[r2SCAN+rVV10] PbSn₂Ge₂Te₃SeS (space group R3m): magnetic moment per atom = 0.00 μ_B/atom
[r2SCAN] Ag₃IO₆ (space group C2/m): magnetic moment per atom = 0.00 μ_B/atom
[PBEsol] La₃Cu₃P₄ (space group I4̄3d): magnetic moment per atom = 0.00 μ_B/atom
[r2SCAN] Ca6CBi2O (space group Fm-3m): magnetic moment per atom = 0.00 μ_B/atom
[r2SCAN] L12 Co₃Pt: magnetic moment per atom = 1.60 μ_B/atom
[r2SCAN+U] NaNbSb₂O₆ (space group Pa3̄): magnetic moment per atom = 0.00 μ_B/atom
[r2SCAN] CaPd₅ (space group P6/mmm): magnetic moment per atom = 0.00 μ_B/atom
[r2SCAN+U] CsVO₃ (space group Pbcm): magnetic moment per atom = 0.00 μ_B/atom
[r2SCANh] LiZnTaO₄ (space group Imma): magnetic moment per atom = 0.00 μ_B/atom
[r2SCAN+U] NbMoO₄ (space group P4̄2₁m): magnetic moment per atom = 0.00 μ_B/atom
[r2SCAN] LaGaTeO₆ (space group P312): magnetic moment per atom = 0.00 μ_B/atom
[r2SCAN] La₂O₂(CO₃) (space group Cmcm): magnetic moment per atom = 0.00 μ_B/atom
[r2SCAN] W₃Mo (space group Fm3̄m): magnetic moment per atom = 0.00 μ_B/atom
[r2SCAN+rVV10] ε-Cu₃Sn (space group Pmmn): magnetic moment per atom = 0.00 μ_B/atom
[r2SCAN] AcTaO4 (space group I41/a): magnetic moment per atom = 0.00 μ_B/atom
[r2SCAN+U] ZnFeO₂ (space group Fdd2): magnetic moment per atom = 0.00 μ_B/atom
[r2SCAN] ThSi2-type BaGe₂ (space group I4₁/amd): magnetic moment per atom = 0.00 μ_B/atom
[r2SCAN+rVV10] In₄AsP₃ (space group P4̄3m): magnetic moment per atom = 0.00 μ_B/atom
[r2SCAN+U] Zn₃Mn₅O₈ (space group P4̄): magnetic moment per atom = 0.00 μ_B/atom
[r2SCAN] MoC (space group I41md): magnetic moment per atom = 0.00 μ_B/atom
[r2SCAN] Ca3Pd3Al (space group Cmcm): magnetic moment per atom = 0.00 μ_B/atom
[r2SCAN+rVV10] ZrMo₂O₈ (space group C2/m): magnetic moment per atom = 0.00 μ_B/atom
[r2SCAN] B2 PdBe (space group Pm3̄m): magnetic moment per atom = 0.00 μ_B/atom
[HSE06] LiTaOsSi (space group F4̄3m): magnetic moment per atom = 0.00 μ_B/atom